DFT results

formula  symmetry  system  theory  remark  result
ZnCd3Te4  P-43m  -  HSE06 hybrid DFT  -  calculated bandgap energy 1.7 eV
dreyerite (BiVO4)  -  -  HSE06 hybrid DFT  -  calculated direct gap E_g,dir 3.876 eV
GePtS3Se  C2/m  -  HSE06 hybrid DFT  doubtful: it includes the strain energy of another functional's geometry  enthalpy of formation -0.4 eV per atom
Sn3CSi6  Cm  -  GGA-PBEsol  -  DOS within ~0.4 eV of E_F 0.085 states/eV per atom; polycrystalline shear modulus in the Voigt-Reuss-Hill approximation 49.72 GPa; Hill-averaged Young's modulus 124.1 GPa; highest zone-center phonon frequency of the computed cell 705.5 cm^-1; Poisson's ratio (Voigt–Reuss–Hill average) 0.248; estimated Vickers hardness (empirical correlation) 7.507 GPa
ordered Hg0.4Zn0.6Se  R3m  -  r2SCAN meta-GGA  doubtful: the gap is so narrow that the bands may be inverted  direction-averaged hole mass m_h (harmonic mean) 0.109 m_e
Sr4In6O12Te  I-43m  -  HSE06 hybrid DFT  -  min. optical phonon freq. at Γ (imag. as negative) 42.82 cm^-1
Cu2InAlSe4  I-4  -  vdW-DF3-opt2  -  enthalpy of formation -0.5 eV per atom
ZnFeP2O7  P1  -  GGA-PBEsol  -  largest single-site spin moment (m_max) 3.354 μ_B
Mo2CuAl5  P4/mmm  -  DFT-LDA  -  DOS within ~0.2 eV of E_F 0.129 states/eV per atom
Sr2B2S5  P1  -  SevenNet-0 (machine-learned potential)  -  polycrystalline shear modulus in the Voigt-Reuss-Hill approximation 9.29 GPa; Hill-averaged Young's modulus 24.70 GPa; Poisson's ratio (Voigt–Reuss–Hill average) 0.329; polycrystalline P-wave velocity 3.803 km/s; v_t (polycrystal) 1.920 km/s; Θ_D (elastic) 215.9 K
Y3AlSe2  C2/m  -  LAK  -  calculated bandgap energy 0.0 eV
Al6P2AsSb3  P3m1  +1.5% biaxial strain in the (11-20) plane  HISS  -  mean atomic volume 25 A^3/atom
VPd2Cd  Cmmm  -  SevenNet-0 (machine-learned potential)  -  mean atomic volume 16 A^3/atom
CsHO  Cmc21  (001) biaxial strain, ε = +1.5%  GGA-PBEsol  -  mean atomic volume 18 A^3/atom
AuNi  Pm-3m  -  GGA-PBEsol  -  mean atomic volume 14 A^3/atom
Sc4Au3Al  R-3m  at p = 3 GPa  MACE-MPA-0 (machine-learned potential)  without LO-TO splitting  highest Γ-point phonon frequency 259 cm^-1